DFT results

formula & system & theory & remark & gallium 2p3/2 core-electron binding energy shift (ΔCEBE) from the same level in the substrate [eV] \\
\hline
pristine (010) facet of β-phase Ga2O3 & surface Ga atom (bonded to 4 O, and to Cl of the adsorbate; 0.3 Å below the adsorbate-free surface's top heavy atom) beside reacted ZrCl4 (split into Cl3Zr (on Ga and O) and Cl (on Ga)), adsorption density 0.73 nm⁻² & HSE06 ΔSCF on r2SCAN+rVV10 geometries & its lab check passed, but had no case like this; the surface is metastable, as it has a lower form; other products may be lower & 0.14 \\